DFT results

When an O atom (bonded to 3 In; to 4 In without the defect; 3.77 Å from the defect) at interstitial H (charge -1; as a hydroxyl; nearest metals In at 2.6 Å, In at 2.6 Å, In at 2.6 Å, In at 2.8 Å and In at 3.1 Å) in In-Ga-O in the amorphous phase (In:Ga at. ratio 3:1) is calculated with r2SCAN (remark: such values missed their lab check; a learned potential made the glass; it may ionize in a larger cell; metals trap two of the electrons, and in HSE06 such forms are almost never as stable as charge +1; includes a lasting rearrangement of the glass), the ¹⁷O NMR quadrupolar coupling parameter C_Q is 5.23 MHz and the η (EFG) is 0.36. We ran ωB97M-V/SMD//B3LYP-D4 on the second transition state in the aqueous cleavage of the Si-N bond of SiF3-NHSiH3 (a cluster model of silicon nitride) by H3PO4 (3 further explicit waters, etchant at 1 mol/L, associative path; at this point: H transfer) and found that its Wiberg bond index of the Si–N bond to the leaving group is 0.64, its IAO partial charge of the central Si is 1.99 e and its IAO-derived partial atomic charge on the N being displaced is -1.10 e. When the gas-phase dissociative electron attachment e⁻ + Ta(O)Me3 → TaMe3⁻ + O is calculated with B2GP-PLYP-D3(BJ)//ωB97X-D3(BJ) (remark: not checked against measurements; a ground state's spin is unsure; spin-contaminated), the 0 K thermochemical threshold energy is 8.64 eV. When the reaction HfH2* + 2 F* → Hf vacancy + HfH2F2(g) at a top Hf atom (originally bonded to 6 F) on non-crystalline HfF4 (cell area 1.39 nm²) is calculated with RPBE//r2SCAN+rVV10 (remark: not checked against measurements; one site of one small amorphous model), the E_des(etch product) is 1.48 eV.